K2CdGeSe4 (I-42m, no. 121) by MACE-MPA-0 (machine-learned potential) => atomic volume 29.0 Å³/atom
MgCd2Se3 (magnesium cadmium selenide) (P-3m1, no. 164) by DFT-HSE06 => atomic volume 22.2 Å³/atom
EuCo2P2 (europium cobalt phosphide) (I4/mmm, no. 139) by DFT-r2SCAN (remark: doubtful: it relaxed to a cell whose proportions differ from the given one's by over 8%) => atomic volume 15.4 Å³/atom
Ag2CdPbTe4 (Fmm2) by DFT-r2SCAN => atomic volume 34.8 Å³/atom
Sn5S6Se4 (C2/m, no. 12) by PET-OMat-S+D3(BJ) (machine-learned potential) => atomic volume 24.0 Å³/atom
BaAgCuSe2 (barium silver copper selenide) (Cmme, no. 67) by DFT-HSE06 => atomic volume 24.7 Å³/atom
CaAgF4 (calcium silver fluoride) (I4/mcm, no. 140) by DFT-PBEsol => atomic volume 13.6 Å³/atom
PdBiSe (P213) by DFT-r2SCAN => atomic volume 22.9 Å³/atom
CrRh2Pt3 intermetallic (Cm, no. 8) by PET-OMat-S (machine-learned potential) => atomic volume 14.5 Å³/atom
La4AsTe3 (R-3m, no. 166) by DFT-PBEsol => atomic volume 31.6 Å³/atom
FeSi4As4 (P1, no. 1) by DFT-HSE06 => atomic volume 17.8 Å³/atom
YCu4AlGa intermetallic (I-4m2, no. 119) by DFT-PBEsol => atomic volume 14.5 Å³/atom
SrNi4P2 (strontium nickel phosphide) (P4_2/mnm, no. 136) by DFT-PBEsol => atomic volume 13.2 Å³/atom
Mo3W5N8 (molybdenum tungsten nitride) (C2/m, no. 12) by DFT-r2SCAN => atomic volume 10.1 Å³/atom
Zn4SeS2Te (I-4) by r²SCAN-L => atomic volume 22.4 Å³/atom
Sr3CaRh2Ag2N2 (Fmmm, no. 69) by MACE-MPA-0 (machine-learned potential) => atomic volume 22.1 Å³/atom